Simulation summary

Formula, Space group, System, Theory, Remark, Result, experiment
gold scandium sulfide (AuScS₂), R-3m, "temperature: 900, bands: hse06, doping: 19", "Boltzmann transport at a constant relaxation time (r2SCAN's bands fitted to HSE06's, with spin-orbit coupling)", -, "CRTA Seebeck coefficient α at 900 K for 10¹⁹ cm⁻³ electron doping -547 uV/K; transport effective mass at an electron density of 10¹⁹ cm⁻³ and 900 K 0.76 mₑ; electron Fermi-surface complexity factor (carrier density 10¹⁹ cm⁻³, T = 900 K) 5.3; n-type PF_max (900 K, τ = 10 fs) 94.6 μW/(cm K²); best-axis power factor S²σ at optimal electron doping at 900 K for a relaxation time of 10 fs 106.7 μW/(cm K²); best-to-worst-axis S²σ ratio at 900 K, at the electron concentration that maximises the best-axis S²σ 1.5", -
bismuth magnesium oxide (BiMgO₃), R3, -, r2SCAN meta-GGA, -, "lattice thermal conductivity along the most conductive direction at room temperature (BTE, r2SCAN) 3.61 W/mK", -
RbAlP, C2/m, (001) surface, r2SCAN meta-GGA, -, IP 1.1 eV, -
(301) Ag₂KSbS₄ surface, I-42m, -, r2SCAN+rVV10, perhaps lowered by a distortion, surface energy γ 0.4 J m-2, -
manganese zinc nitride (Mn₂ZnN), Cmcm, -, r2SCAN meta-GGA, -, formation energy from the elements -0.4 eV per atom, -
Ca4ZnO5, I4, -, Boltzmann equation in r2SCAN, -, average frequency-normalised phonon broadening at room temperature at the r2SCAN level 11.6 %, -
CoTiO3, R-3, gap: HSE06, an index that was given by hand, with an index that was given by hand, best focus (BF) difference between two pitches on the photomask 12.2 nm; absorber thickness for OD = 3 at λ = 193 nm 159 nm; contrast for dense lines and spaces on the mask 99.8 %; Re(ñ) of the film at 193 nm 1.75; extinction coefficient k of the film at 193 nm 0.67, -
YPtGa intermetallic, Pnma, -, "r2SCAN, with independent particles", -, extinction coefficient k of the film at 193 nm 1.79; Re(ñ) of the film at 193 nm 1.52, -
magnesium oxide (MgO), -, -, r2SCAN meta-GGA, -, ε(0) 10, "static permittivity = 9.6 (298 K, dc)"
Mg₇Au₂In intermetallic, I4/mmm, (101) face, r2SCAN+rVV10, -, surface energy γ 1.0 J m-2, -
lanthanum nickel oxide (La₁₆Ni₈O₃₃), I-4, -, r2SCAN meta-GGA, -, calculated energy gap 0.0 eV, -
gadolinium indium oxide (Gd₃InO₆), R-3, temperature: 300, "Boltzmann equation in PET-OMat, on a structure that the potential relaxed and DFT didn't", without scattering by spins, "average lattice thermal conductivity at room temperature from the Boltzmann transport equation with a machine-learned potential 7.90 W/mK; phonon thermal conductivity in the direction of highest conductivity at room temperature from Boltzmann transport calculations with an ML potential 8.20 W/mK; phonon thermal conductivity κph in the direction where it is lowest, from the Boltzmann equation with an ML potential at room temperature 7.31 W/mK; lattice thermal conductivity anisotropy ratio κ_max/κ_min at room temperature (BTE, machine-learned potential) 1.12; Tr(κL)/3 of the isotope-pure crystal at room temperature from the phonon Boltzmann equation with an ML interatomic potential 7.94 W/mK; κL along a at room temperature (MLIP, BTE) 8.20 W/mK", -
MgSnP2, I-42d, -, r2SCAN+rVV10, -, "lattice thermal conductivity along the most conductive direction at room temperature (BTE, r2SCAN) 20.27 W/mK", -
L12 Ni₃Si, -, -, r2SCAN+rVV10, -, G 121 GPa; elastic modulus (E) 311 GPa, Young's modulus = 139.3 GPa
GaSbTe, Pnma, -, G₀W₀@r2SCAN (with r2SCAN's spin-orbit coupling added), -, "calculated direct QP gap (G₀W₀+SOC) 1.15 eV; calculated Eg,dir − Eg (G0W0+SOC) 0.03 eV", -
Er6Ni2Ga, Immm, -, r2SCAN meta-GGA, -, mean interband contribution to Im ε between 800 and 2500 nm 39.0; mean absorption cross section per unit volume of a small sphere in water at wavelengths from 700 to 1350 nm 5.0 μm² per μm³; mean absorption cross section per unit volume of a small sphere in water at wavelengths from 400 to 700 nm 17.7 μm² per μm³, -